Ba₂SrUO₆ (space group #225) / MACE-MPA-0 (machine-learned potential) / heat of formation: -3.18 eV atom⁻¹; vs experimental value: Ba2SrUO6 (perovskite type): formation enthalpy -3257.3 kJ/mol (298.15 K, solution calorimetry)
CuAlSiTe4 (space group I-4) / DFT-r2SCAN / cell volume per atom: 29.7 Å^3/atom